| formula | space group | system | method | remark | result |
|---|---|---|---|---|---|
| CoSi2(111) (bare, Si-Co-Si termination) | - | N atom (in C8H21N2Si; bonded to 2 C and Si, and to Si of the surface; one of 2 alike) of reacted SiH2(NEt2)2 (split into C8H21N2Si (on Co and Si) and H (on Co)), surface coverage 0.91 nm⁻² | RPBE ΔSCF on r2SCAN+rVV10 geometries | not checked against measurements; other products may be lower | core-level N 1s binding-energy shift (relative to N bonded to 2 C and Si in gaseous SiH2(NEt2)2, after adding the adsorbate-free surface's work function) 0.93 eV |
| Si(100)-(2×1):H,OH with one of each on every dimer and all OH along the same edge of the row | - | N atom (in C12H33HfN4; bonded to 2 C and Hf; accepting an H bond from O; one of 3 alike) of reacted Hf(NEtMe)4 (turned into C12H33HfN4 (with H from the slab, on O)), surface coverage 0.42 nm⁻² | HSE06 ΔSCF on r2SCAN+rVV10 geometries | not checked against measurements; other products may be lower | XPS chemical shift of N 1s referenced to N bonded to 2 C and one Hf in TEMAHf vapor -0.69 eV |
| 0.5 ML O(3-fold hollow)/Mo(110)-(2×1) | - | N atom (bonded to 2 C and Hf, and to Mo of the surface; one of 2 alike) of intact adsorbed HfCp(NMe2)3, surface coverage 0.89 nm⁻² | PBEsol ΔSCF on r2SCAN+rVV10 geometries | not checked against measurements; at best metastable, as a reacted form is lower | shift in nitrogen 1s binding energy from that of nitrogen bonded to 2 C and Hf in cyclopentadienyltris(dimethylamido)hafnium vapour, on adding the work function of the surface without the adsorbate 0.28 eV |
| Ru(0001), with a quarter layer of O in hcp hollows (2×2) | - | N atom (in FN; bonded to F, and to 3 Ru of the surface) of reacted NF3 (split into FN (on Ru) and 2 × F (on Ru)), coverage 0.99 per nm² | r2SCAN ΔSCF on r2SCAN+rVV10 geometries | not checked against measurements; other products may be lower | N 1s chemical shift from nitrogen bonded to 3 F in the free NF3 molecule, vacuum-referenced by adding the adsorbate-free surface's work function -10.01 eV; initial-state component of the N 1s XPS chemical shift with respect to N coordinated by 3 F in gaseous NF3, after addition of the adsorbate-free substrate's work function -4.30 eV; final-state (FS) term of the N 1s CLS (ref. N bound to 3 F in NF3 gas, adsorbate-free surface WF added) -5.71 eV |
| bare non-crystalline InGaZnO4 | - | N atom (bonded to 2 C and Zr, and to Ga of the surface) of intact adsorbed Zr(NMe2)4, surface coverage 0.86 nm⁻² | PBEsol ΔSCF on r2SCAN+rVV10 geometries | not checked against measurements; one small patch, and a learned potential made the glass; partly dissociated, with a bond stretched by over 18% | nitrogen 1s binding energy minus that of nitrogen bonded to 2 carbon atoms and one zirconium atom in gaseous Zr(NMe2)4 1.11 eV |
| dried amorphous SiO2 surface with strained, exposed Si and a free OH density of 1.4 nm⁻² | - | N atom (bonded to 2 H and N, and to Si of the surface) of intact adsorbed N2H4, surface coverage 0.69 nm⁻² | PBEsol ΔSCF on r2SCAN+rVV10 geometries | not checked against measurements; one small patch, and a learned potential made the glass; the surface is metastable, as it has a lower form | N 1s core-level shift (CLS) from the line of N with bonds to 2 H and to N in gas-phase N2H4 2.41 eV |
| wurtzite GaN | P63mc | Al on Ga's site next to interstitial H, charge +1, atom: N with 1 H at 1.01 Å, 1 Al at 1.90 Å and 2 Ga at 1.96 to 1.97 Å, 1.0 Å from the defect | r2SCAN ΔSCF | such values missed their lab check | N 1s core-level shift relative to the perfect crystal 1.28 eV; N 1s initial-state CLS vs. defect-free bulk 0.74 eV; final-state contribution to the N 1s core-level shift relative to the perfect crystal 0.54 eV |
| 4H-silicon carbide | #186 | vacancy–N defect pair (V_C–N_C), 4H polytype, charge -1, on the C site with 4 Si at 1.89 Å and the C site with 4 Si at 1.88 to 1.90 Å, atom: N with 3 Si at 1.79 Å, part of the defect | PBEsol ΔSCF on r2SCAN geometries | such values missed their lab check | N 1s BE shift referenced to the nitrogen-on-carbon defect with charge +1 -2.04 eV |
| Si3N4 on the polar planes of Al0.25Ga0.75N | - | N atom (bonded to 1 Si at 1.91 Å and 3 Ga at 1.97 to 2.17 Å; 5.1 Å from the defect's centre; 0.6 Å into the Al0.25Ga0.75N from the interface at the N face (000-1) of Al0.25Ga0.75N) at an N vacancy (charge +3; 2.3 Å into the amorphous Si3N4 from the interface at the N face (000-1) of Al0.25Ga0.75N) in a stack | PBEsol ΔSCF on HSE06 geometries | atoms' shifts narrowly missed their lab check; one small model of the interface; includes a wider rearrangement of the stack | N 1s CLS vs. the mean BE in the defect-free Al0.25Ga0.75N interior 1.28 eV; N 1s initial-state shift with respect to the average binding energy in the interior of the Al0.25Ga0.75N without the defect 1.57 eV; screening contribution to the N 1s core-level shift, referenced to the average inside the Al0.25Ga0.75N without the defect -0.29 eV |
| Si2N2O on Si(001) | - | N atom (bonded to 2 Si at 1.63 to 1.64 Å with an angle of 153°; 0.0 Å from the defect's centre; 4.5 Å into the amorphous Si2N2O from the interface) at an N dangling bond (backed by two Si) (charge -1; 4.5 Å into the amorphous Si2N2O from the interface) in a stack | r2SCAN ΔSCF on HSE06 geometries | atoms' shifts narrowly missed their lab check; one small model of the interface | N 1s CLS vs. the same atom with the defect absent -3.27 eV |
| Si3N4-on-silicon system with (001) substrate orientation | - | N atom (bonded to 3 Si at 1.78 to 1.84 Å; 2.4 Å from the defect's centre; 2.5 Å into the amorphous Si3N4 from the interface) at an N vacancy (charge -1; 3.3 Å into the amorphous Si3N4 from the interface) in a stack | HSE06 ΔSCF | atoms' shifts narrowly missed their lab check; one small model of the interface | N 1s CLS vs. the same atom with the defect absent -1.91 eV |
| beta-silicon nitride | - | Ti–C defect pair (Ti_Si–C_N), charge -1, on the N site with 3 Si at 1.73 to 1.74 Å, atom: N with 2 Si at 1.68 to 1.69 Å and 1 Ti at 1.91 Å, 1.9 Å from the defect | HSE06 ΔSCF on r2SCAN geometries | such values missed their lab check | N 1s binding energy shift with respect to the corresponding site in the pristine bulk -1.42 eV; N 1s core-level binding energy shift relative to the average over N sites in the perfect crystal -1.72 eV |
| clean C54-TiSi2(001) | - | N atom (bonded to N, and to Si and Ti of the surface) of intact adsorbed N2O, surface coverage 0.64 nm⁻² | RPBE ΔSCF on r2SCAN+rVV10 geometries | not checked against measurements; the thin slab distorts; the surface is metastable, as it has a lower form; at best metastable, as a reacted form is lower | ΔEB(N 1s) vs. N bonded to N in N2O(g), Φ of the adsorbate-free surface added -7.20 eV |
| Ir(111)-(2×2) with 0.25 ML of O in fcc sites | - | N atom (bonded to 2 C and Si; one of 3 alike) of intact adsorbed SiH(NMe2)3, surface coverage 0.98 nm⁻² | PBEsol ΔSCF on r2SCAN+rVV10 geometries | not checked against measurements; at best metastable, as a reacted form is lower | shift in nitrogen 1s binding energy from that of nitrogen bonded to 2 C and Si in tris(dimethylamino)silane vapour, on adding the work function of the surface without the adsorbate 0.47 eV |
| TiN(001)/a-HfO2/TiN(001) stack with 5.2 extra O atoms per nm² | - | N atom (bonded to 5 Ti at 2.12 to 2.18 Å and 1 La at 2.98 Å; bonded to the added La; in the electrode's outer plane) at La on Hf's site (2.9 Å into the amorphous HfO2 from the electrode's outer plane) in a stack | LAK ΔSCF on r2SCAN geometries | atoms' shifts narrowly missed their lab check; one small model of the interface; the stack has a lower, rebuilt form; includes a wider rearrangement of the stack; atoms move off their sites | N 1s CLS vs. the same atom with the defect absent -0.06 eV |
| ordered Hf0.5Zr0.5O2 | #7 | N–F defect pair (N_O–F_O), polar orthorhombic phase, Hf and Zr in alternate (001) planes, charge 0, on the O site with 2 Zr at 2.04 to 2.16 Å and 1 Hf at 2.13 Å and the O site with 2 Hf at 2.12 to 2.24 Å and 2 Zr at 2.15 to 2.26 Å, atom: N with 2 Zr at 2.10 to 2.20 Å, 2 Hf at 2.12 to 2.17 Å, 1 F at 2.53 Å and 4 O at 2.60 to 2.72 Å, part of the defect | PBEsol ΔSCF on r2SCAN geometries | such values missed their lab check | N 1s BE shift referenced to the nitrogen-on-oxygen defect with charge -1 0.24 eV |
| Si3N4/GaN(1-100) | - | N atom (bonded to 1 H at 1.02 Å and 2 Si at 1.69 to 1.71 Å; 5.0 Å into the amorphous Si3N4 from the interface) in a stack | HSE06 ΔSCF | atoms' shifts narrowly missed their lab check; one small model of the interface; includes this model's interface dipole | ΔEB(N 1s) referenced to the average line position inside the GaN 0.07 eV |
| cubic diamond (carbon) | - | N–As defect pair (N_C–As_C), charge 0, atom: N with 2 C at 1.38 Å and 1 As at 1.70 Å, part of the defect | r2SCAN ΔSCF | such values missed their lab check | N 1s BE shift referenced to the nitrogen-on-carbon defect with charge +1 -5.33 eV; initial-state N 1s binding-energy shift with respect to the N_C defect with charge +1 -5.81 eV; final-state relaxation contribution to the N 1s BE shift (reference: N on the C sublattice at charge +1) 0.48 eV |
| adsorbate-free Pd (111) facet | - | N atom (in C2H6N; bonded to 2 C, and to 2 Pd of the surface) of the adsorbed product of the step SiMe3(NMe2) → SiMe3* + NMe2*, surface coverage 0.95 nm⁻² | RPBE ΔSCF on r2SCAN+rVV10 geometries | not checked against measurements; the product may have lower forms | N 1s binding energy plus the adsorbate-free surface's work function, minus the 1s binding energy of N bonded to 2 C and one Si in gas-phase Me3SiNMe2 -0.61 eV |
| layer of SiO2 on top of Si3N4 | - | N atom (bonded to 3 Si at 1.73 to 1.79 Å; 4.9 Å from the defect's centre; 3.1 Å into the amorphous Si3N4 from the interface) at an O vacancy (charge 0; 0.4 Å into the amorphous Si3N4 from the interface) in a stack | PBEsol ΔSCF on HSE06 geometries | atoms' shifts narrowly missed their lab check; one small model of the interface | N 1s CLS vs. the same atom with the defect absent -0.03 eV; initial-state component of the N 1s CLS vs. the same atom in the defect-free cell -0.01 eV; final-state component of the N 1s CLS vs. the same atom in the defect-free cell -0.02 eV |
| SiO2 on the polar faces of GaN | - | N atom (bonded to 1 H at 1.01 Å and 3 Ga at 1.95 to 1.96 Å; bonded to the added H; 3.5 Å into the GaN from the interface at the N face (000-1) of GaN) at interstitial H (charge +1; 2.5 Å into the GaN from the interface at the N face (000-1) of GaN) in a stack | r2SCAN ΔSCF on HSE06 geometries | atoms' shifts narrowly missed their lab check; one small model of the interface | N 1s CLS vs. the same atom with the defect absent 1.20 eV |
| bare NiAl (110) substrate | - | N atom (bonded to 2 C and Ti; one of 2 alike) of intact adsorbed Ti(NMe2)4, surface coverage 1.08 nm⁻² | PBEsol ΔSCF on r2SCAN+rVV10 geometries | not checked against measurements; the hole is probably overscreened in this small cell | N 1s BE shift vs. N bonded to 2 C and Ti in Ti(NMe2)4(g) (adsorbate-free surface WF added) 0.20 eV |
| monoclinic hafnia | #14 | Sn–N defect pair (Sn_Hf–N_O), charge -1, on the O site with 4 Hf at 2.14 to 2.25 Å, atom: N with 1 Sn at 2.06 Å, 3 Hf at 2.15 to 2.21 Å and 1 O at 2.57 Å, part of the defect | PBEsol ΔSCF on r2SCAN geometries | such values missed their lab check | N 1s BE shift referenced to the nitrogen-on-oxygen defect with charge -1 0.34 eV |
| wurtzite aluminum nitride | #186 | Zn on the Al site (Zn_Al), charge -1, atom: N with 3 Al at 1.84 to 1.85 Å and 1 Zn at 2.02 Å, 2.0 Å from the defect | r2SCAN ΔSCF | such values missed their lab check | N 1s core-level shift relative to the perfect crystal -1.05 eV; N 1s initial-state CLS vs. defect-free bulk -0.93 eV; final-state contribution to the N 1s core-level shift relative to the perfect crystal -0.12 eV |